DFT results

3C-gallium phosphide, Si–O defect pair (Si_Ga–O_P), charge -1, spin 1/2, about C1 symmetry, nucleus: Ga with 3 P at 2.42 to 2.57 Å and 1 Ga at 2.81 Å, 2.81 Å from the atom with the most spin by r2SCAN on HSE06 geometries (remark: this charge is never the stable one) -> Voronoi atomic spin population ρ 0.162 electrons
4H-silicon carbide, Mg–B defect pair (Mg_Si–B_Si), 4H polytype, charge 0, spin 3/2, on the quasi-cubic site of Si and the quasi-cubic site of Si, about C1 symmetry, nucleus: Si with 4 C at 1.85 to 1.88 Å, 5.08 Å from the atom with the most spin by PBEsol on HSE06 geometries (remark: the ground state is unsure) -> Voronoi atomic spin population ρ 0.009 electrons
diamond-cubic germanium, Bi-vacancy complex (V_Ge–Bi_Ge), at the measured lattice, charge 0, spin 1/2, about Cs symmetry, nucleus: Ge with 4 Ge at 2.44 to 2.46 Å, 4.18 Å from the atom with the most spin, mean of 2 alike by r2SCAN on HSE06 geometries (remark: probably depends on the cell's size; sensitive to the k-mesh) -> Voronoi atomic spin population ρ 0.018 electrons
monoclinic zirconia, O–Cl defect pair (O_i–Cl_O), charge -2, spin 1/2, on the O site with 3 Zr at a mean 2.09 Å, about C1 symmetry, nucleus: Zr with 7 O at 2.05 to 2.21 Å, 3.38 Å from the atom with the most spin by PBEsol on HSE06 geometries -> Voronoi atomic spin population ρ 0.028 electrons
orthorhombic HfO2 (hafnium oxide) (Pca21), Y dopant on a Hf site (Y_Hf), charge 0, spin 1/2, about C1 symmetry, nucleus: Hf with 7 O at 2.05 to 2.20 Å, 3.18 Å from the atom with the most spin by PBEsol on HSE06 geometries (remark: a lower, rearranged state exists; the defect's images may have set the spin's place; the electron may be partly the host's own) -> Voronoi atomic spin population ρ -0.004 electrons
HfZrO4 (HZO) (Pc), H–Ta defect pair (H_i–Ta_Hf), polar orthorhombic phase, Hf and Zr in alternate (001) planes, charge +1, spin 1/2, about C1 symmetry, nucleus: Ta with 7 O at 2.01 to 2.31 Å, part of the defect and with the most spin by DD-PBE0 on HSE06 geometries (remark: this charge is never the stable one) -> Voronoi atomic spin population ρ 0.666 electrons
tetragonal rutile tin dioxide, Ir dopant on a Sn site (Ir_Sn), charge +2, spin 1/2, about D2h symmetry, nucleus: Sn with 6 O at 2.05 to 2.12 Å, 3.22 Å from the atom with the most spin, mean of 2 alike by DD-PBE0 on HSE06 geometries -> Voronoi atomic spin population ρ -0.002 electrons
B1 magnesium oxide, vacancy–Ti defect pair (V_Mg–Ti_Mg), charge -1, spin 1/2, about Cs symmetry, nucleus: Ti with 6 O at 1.95 to 2.17 Å, part of the defect and with the most spin by DD-PBE0 on HSE06 geometries -> Voronoi atomic spin population ρ 0.896 electrons
c-silicon, Si–Bi defect pair (Si_i–Bi_Si), charge 0, spin 1/2, about Cs symmetry, nucleus: Si with 4 Si at 2.29 to 2.36 Å, 3.69 Å from the atom with the most spin, mean of 2 alike by HSE06 -> Voronoi atomic spin population ρ 0.018 electrons, s-projected spin magnetization within the atom's PAW sphere 0.004 electrons, PAW-sphere p spin population of the atom 0.005 electrons, integrated d spin density inside the atomic PAW sphere 0.001 electrons
HfSiO4 (I41/amd), P on Si's site next to a vacancy of Hf, charge 0, spin 1/2, about C1 symmetry, nucleus: Si with 4 O at 1.61 to 1.70 Å, 1.7 Å from the atom with the most spin by PBEsol on HSE06 geometries (remark: this charge is never the stable one) -> Voronoi atomic spin population ρ -0.005 electrons
bixbyite yttrium oxide, H–Si defect pair (H_i–Si_Y), charge +1, spin 1/2, on the Y site with 6 O at a mean 2.28 Å, about C1 symmetry, nucleus: Si with 3 O at 1.66 to 1.67 Å, part of the defect and with the most spin by r2SCAN on HSE06 geometries (remark: this charge is never the stable one) -> Voronoi atomic spin population ρ 0.370 electrons
α-quartz SiO2 (P3221), N on O's site next to S on O's site, charge 0, spin 1/2, about C1 symmetry, nucleus: Si with 3 O at 1.61 to 1.62 Å and 1 N at 1.69 Å, 1.69 Å from the atom with the most spin by r2SCAN on HSE06 geometries -> Voronoi atomic spin population ρ 0.005 electrons
monoclinic gallium oxide, C dopant on an O site (C_O), charge -1, spin 1/2, on the O site with 3 Ga at a mean 1.87 Å, about Cs symmetry, nucleus: Ga with 4 O at 1.84 to 1.85 Å, 3.36 Å from the atom with the most spin, mean of 2 alike by r2SCAN on HSE06 geometries -> Voronoi atomic spin population ρ 0.000 electrons
beta-silicon nitride, Si–Hf defect pair (Si_N–Hf_Si), charge 0, spin 1/2, on the N site with 3 Si at a mean 1.74 Å, about C1 symmetry, nucleus: Si with 4 N at 1.71 to 1.76 Å, 3.49 Å from the atom with the most spin by r2SCAN on HSE06 geometries -> Voronoi atomic spin population ρ 0.003 electrons
wurtzite aluminum nitride, Y–Hf defect pair (Y_Al–Hf_Al), charge -1, spin 1, about Cs symmetry, nucleus: Y with 5 N at 2.18 to 2.97 Å, part of the defect, 2.92 Å from the atom with the most spin by r2SCAN on HSE06 geometries -> Voronoi atomic spin population ρ 0.354 electrons
zinc-blende InP (F-43m), P on In's site next to P on In's site, charge +1, spin 1/2, about C1 symmetry, nucleus: P with 1 P at 2.23 Å and 3 In at 2.59 to 2.64 Å, 4.1 Å from the atom with the most spin by HSE06 (remark: this charge is never the stable one) -> Voronoi atomic spin population ρ 0.073 electrons, s-projected spin magnetization within the atom's PAW sphere 0.004 electrons, PAW-sphere p spin population of the atom 0.027 electrons, integrated d spin density inside the atomic PAW sphere 0.004 electrons
orthorhombic Si2N2O (disilicon dinitride oxide) (Cmc21), O–B defect pair (O_N–B_Si), charge -1, spin 1/2, about C1 symmetry, nucleus: Si with 1 O at 1.64 Å, 3 N at 1.71 to 1.78 Å and 1 B at 2.27 Å, 2.27 Å from the atom with the most spin by HSE06 (remark: this charge is never the stable one) -> Voronoi atomic spin population ρ 0.113 electrons, s-projected spin magnetization within the atom's PAW sphere 0.001 electrons, PAW-sphere p spin population of the atom 0.027 electrons, integrated d spin density inside the atomic PAW sphere 0.027 electrons
wurtzite gallium nitride, vacancy–In defect pair (V_N–In_Ga), charge +2, spin 1/2, about Cs symmetry, nucleus: Ga with 4 N at 1.94 to 1.95 Å, 3.29 Å from the atom with the most spin, mean of 2 alike by HSE06 -> Voronoi atomic spin population ρ 0.004 electrons, s-projected spin magnetization within the atom's PAW sphere 0.001 electrons, PAW-sphere p spin population of the atom 0.002 electrons, integrated d spin density inside the atomic PAW sphere 0.001 electrons
zinc-blende GaAs (F-43m), interstitial Fe, charge +2, spin 2, about C3v symmetry, nucleus: Ga with 4 As at 2.43 to 2.54 Å and 1 Fe at 2.86 Å, 2.86 Å from the atom with the most spin, mean of 3 alike by r2SCAN on HSE06 geometries -> Voronoi atomic spin population ρ 0.014 electrons
diamond (carbon), C–Al defect pair (C_i–Al_C), charge -2, spin 1/2, about Cs symmetry, nucleus: C with 4 C at 1.39 to 1.55 Å, 1.39 Å from the atom with the most spin by r2SCAN on HSE06 geometries -> Voronoi atomic spin population ρ -0.001 electrons
alpha-Al2O3 (R-3c), Ta on Al's site, charge 0, spin 1, about C3 symmetry, nucleus: Ta with 6 O at 2.04 to 2.12 Å, part of the defect and with the most spin by r2SCAN on HSE06 geometries -> Voronoi atomic spin population ρ 1.401 electrons
rutile TiO2 (P42/mnm), Ta on Ti's site, charge 0, spin 1/2, about C2v symmetry, nucleus: Ti with 6 O at 1.92 to 2.00 Å, 3.56 Å from the atom with the most spin, mean of 2 alike by PBEsol on HSE06 geometries (remark: the defect's images may have set the spin's place) -> Voronoi atomic spin population ρ 0.026 electrons
hexagonal lanthanum oxide (P-3m1), vacancy–Si defect pair (V_O–Si_La), charge +2, spin 1/2, on the O site with 6 La at a mean 2.73 Å, about Cs symmetry, nucleus: La with 6 O at 2.33 to 2.66 Å, 3.85 Å from the atom with the most spin, mean of 2 alike by PBEsol on HSE06 geometries -> Voronoi atomic spin population ρ 0.149 electrons
zinc blende SiGe, Ni dopant on a Si site (Ni_Si), an ordered alloy, charge -1, spin 1/2, about Cs symmetry, nucleus: Ge with 1 Ni at 2.29 Å and 3 Si at 2.35 to 2.43 Å, 2.29 Å from the atom with the most spin by HSE06 (remark: not the lowest state that a search found; not HSE06's ground state) -> Voronoi atomic spin population ρ -0.053 electrons, s-projected spin magnetization within the atom's PAW sphere -0.006 electrons, PAW-sphere p spin population of the atom -0.039 electrons, integrated d spin density inside the atomic PAW sphere 0.003 electrons